{"formula": "LiRa2IO6", "sg": "Fm-3m", "xc": "r2SCAN", "net moment [μB/atom]": 0.0}